Computed values

Task: estimate the r2SCAN meta-GGA result for Fe2PtGe (P4/mmm).
Answer: ⟨q_Bader⟩(Fe) 0.51 e, ⟨q_Bader⟩(Pt) -1.13 e and ⟨q_Bader⟩(Ge) 0.11 e

Task: estimate the r2SCAN meta-GGA result for ScNi4Sn6 (I-42m).
Answer: ⟨q_Bader⟩(Sc) 1.51 e, ⟨q_Bader⟩(Ni) -0.49 e and ⟨q_Bader⟩(Sn) 0.08 e

Task: estimate the r2SCAN+rVV10 result for rhombohedral La8PtAs3Te4 (R-3m).
Answer: ⟨q_Bader⟩(La) 1.59 e, ⟨q_Bader⟩(Pt) -2.04 e, ⟨q_Bader⟩(As) -1.78 e and ⟨q_Bader⟩(Te) -1.34 e

Task: estimate the r2SCAN meta-GGA result for trigonal Sr3PuRe2N8 (P-3m1).
Answer: ⟨q_Bader⟩(Sr) 1.59 e, ⟨q_Bader⟩(Pu) 2.18 e, ⟨q_Bader⟩(Re) 2.25 e and ⟨q_Bader⟩(N) -1.43 e

Q: What does r2SCAN+rVV10 give for triclinic C11H8AgN5O3 (P-1)?
A: The ⟨q_Bader⟩(Ag) is 0.70 e, the ⟨q_Bader⟩(C) is 0.21 e, the ⟨q_Bader⟩(O) is -0.58 e, the ⟨q_Bader⟩(N) is -0.41 e and the ⟨q_Bader⟩(H) is 0.10 e.

Q: What does r2SCAN meta-GGA give for tetragonal Ti2Ni2Sn (P4_2/mnm)?
A: The ⟨q_Bader⟩(Ti) is 1.36 e, the ⟨q_Bader⟩(Ni) is -1.14 e and the ⟨q_Bader⟩(Sn) is -0.44 e.

Q: What does r2SCAN meta-GGA give for K5BiO5 (C2/c)?
A: The ⟨q_Bader⟩(K) is 0.82 e, the ⟨q_Bader⟩(Bi) is 2.35 e and the ⟨q_Bader⟩(O) is -1.29 e.

Q: What does r2SCAN meta-GGA give for cubic BiPdF6 (Fm-3m)?
A: The ⟨q_Bader⟩(Bi) is 2.40 e, the ⟨q_Bader⟩(Pd) is 1.63 e and the ⟨q_Bader⟩(F) is -0.67 e.